Task: estimate the DFT-HSE06 result for Ti incorporated on the Mg sublattice (Ti_Mg) in CdMg3Te4 (P-43m) (an ordered alloy).
Answer: distance from the Ti atom to its nearest neighbour, Te (charge +2) 2.61 Å, displacement of the Ti atom from the lattice site (charge +2) 0.01 Å, distance from the Ti atom to its nearest neighbour, Te (charge +1) 2.71 Å and displacement of the Ti atom from the lattice site (charge +1) 0.01 Å